crystal & space group & system & functional & strain averaged over the two transverse directions [%] \\
\hline
FeBiO2S & P4mm & +3% uniaxial strain along [110] & PBE & -0.719 \\